{"compound": "Ba3Sb4O", "space_group": "P21/c, #14", "method": "r2SCAN+rVV10", "hole effective mass at 4° from the a* axis [m_0]": 0.62, "mh* (∥ b) [m_0]": 0.72, "effective mass of holes at 4° to the c-axis [m_0]": 1.9}